Computed values

Cu4VO4 (space group I-4) by LDA -> calculated band gap 0.00 eV
hcp Ag, (0001) in-plane biaxial strain of -1% by revPBE+D3(BJ) -> calculated band gap 0.00 eV [measured: unstrained Ag (Fm-3m): band gap = 0 eV (a metal, no gap)]
PbGe2SnTe5 (space group P3m1, #156) by rev-vdW-DF2 -> calculated band gap 0.00 eV
Sc2InAlO6 (space group R3) by PW91 -> calculated band gap 3.59 eV
AlBN2 (space group R3m, #160), (0001) in-plane biaxial strain of +2% by GW (G0W0@PBE) -> calculated band gap 4.70 eV
InScYN3 (space group Cmmm, #65) by r²SCAN -> calculated band gap 1.06 eV
TaAlBa2O6 (space group Fm-3m, #225) by GW (G0W0@PBEsol) -> calculated band gap 5.29 eV
CdZnTe2 (space group P3m1) by HSE06@PBE -> calculated band gap 1.46 eV
Sn2PbBaO6 (space group Pmm2, #25) by HSE -> calculated band gap 2.74 eV
14H-SiC, (10-10) in-plane biaxial strain of +3% by HSE06@PBE -> calculated band gap 2.34 eV [measured: unstrained SiC (phase not stated): band gap = 2.3 eV (298 K, one of two polymorphs)]
ordered Cd0.5Zn0.5S (space group P-4m2, #115) by optB88-vdW -> calculated band gap 1.22 eV
NaTi2O3 (space group P-3m1), -3.6% uniaxial strain along [11-20], other dimensions held by LDA -> calculated band gap 0.00 eV